We ran r²SCAN on an In atom (bonded to 5 O and 1 H; to 5 O without the defect; 2.10 Å from the defect) at interstitial H (charge -1; as H on metal; nearest metals Zn at 1.7 Å, In at 2.1 Å, Zn at 2.9 Å, Ga at 3.0 Å and In at 3.2 Å) in amorphous-phase InGaZnO4 (remark: not checked against measurements; a learned potential made the glass; usually not the lowest form at this charge; includes a lasting rearrangement of the glass; without the cell's charged background, about 0.2 eV higher per unit of positive charge; with the core hole its sign may differ) and found that its initial-state ΔBE(In 1s) vs. the In mean in the defect-free film is -0.20 eV and its initial-state ΔBE(In 1s) vs. the same atom without the defect is 0.13 eV.